| formula | space group | case | functional | result |
|---|---|---|---|---|
| BiScAl2O6 | P21/c | with the lattice vectors of LuScAl2O6 | PBEsol | mean nearest-neighbor separation 1.826 Å; average of the 6 shortest interatomic distances from the Bi site 2.353 Å |
| MoTiTe4 | P4/mmm | +1.5% (001) biaxial strain, out-of-plane dimension fixed | PBEsol | mean nearest-neighbor separation 2.915 Å; shortest Ti nearest-neighbour distance 2.942 Å; longest Ti–neighbour distance in the first coordination sphere 2.942 Å |
| TaSi2 | P6422 | on the lattice of CrSi2 | PBEsol | mean nearest-neighbor separation 2.448 Å; average of the 10 shortest interatomic distances from the Ta site 2.504 Å |
| Sb2SeTe2 | - | two-dimensional crystal, biaxial in-plane strain ε = +1% | PBE | mean nearest-neighbor separation 2.985 Å; thickness excluding van der Waals radii 7.215 Å; shortest Te nearest-neighbour distance 3.017 Å; longest Te–neighbour distance in the first coordination sphere 3.192 Å |
| TaNb4N5 | Amm2 | +2.4% biaxial strain in the (010) plane, other dimensions held | PBEsol | mean nearest-neighbor separation 2.246 Å; shortest Ta nearest-neighbour distance 2.241 Å; longest Ta–neighbour distance in the first coordination sphere 2.247 Å |
| WMoSe4 | - | sheet, +2.4% biaxial strain in its plane | PBEsol | mean nearest-neighbor separation 2.533 Å; thickness excluding van der Waals radii 3.282 Å; shortest Mo nearest-neighbour distance 2.533 Å; longest Mo–neighbour distance in the first coordination sphere 2.539 Å |
| YNi2Si2 | I4/mmm | +2% uniaxial strain along [001], other dimensions held | PBEsol | mean nearest-neighbor separation 2.440 Å; shortest Y nearest-neighbour distance 3.034 Å; longest Y–neighbour distance in the first coordination sphere 3.107 Å |
| ZrW2MoN4 | P2/m | +1.6% uniaxial strain along [100], other dimensions held | PBEsol | mean nearest-neighbor separation 2.181 Å; shortest Zr nearest-neighbour distance 2.266 Å; longest Zr–neighbour distance in the first coordination sphere 2.267 Å |